Simulation summary

compound & symmetry & system & method & conduction-band effective mass [m0] \\
\hline
GaInN$_{2}$ & P3m1 & -1% uniaxial strain parallel to [0001] & revPBE & 0.07 \\
AlGaN$_{2}$ & Cm & biaxially strained by -3.6% in the (100) plane, cell otherwise fixed & PBE & 0.26 \\
Mg$_{4}$S$_{3}$Te & Pm & +0.75% uniaxial strain parallel to [010] & SCAN & 0.26 \\
Nb$_{2}$TaK$_{3}$O$_{9}$ & Cmmm & - & PBEsol & 0.39 \\